{"compound": "MgHfN₂", "space_group": "I4₁/amd, tetragonal", "system": "temperature: 750", "method": "r2SCAN", "lattice thermal conductivity along c at 750 K by the Boltzmann equation in r2SCAN [W/(m K)]": 4.97}